First-principles data

According to DFT-r2SCAN, Y2InTaO7 in Ama2, no. 40 (remark: without LO-TO splitting) has an ω_max(Γ) of 906 cm-1.
At the DFT-PBEsol level, LaPdGeO in P4/nmm, no. 129 (remark: without LO-TO splitting) shows an ω_max(Γ) of 459 cm-1.
At the DFT-r2SCAN level, TiSi3O8 in C2/m shows an average distance from the Ti site to its 6 nearest neighbors of 1.928 angstrom.
According to DFT-r2SCAN, Mg2CdZnSe4 in R3m, no. 160 has an average volume per atom of 20.7 Å3/atom.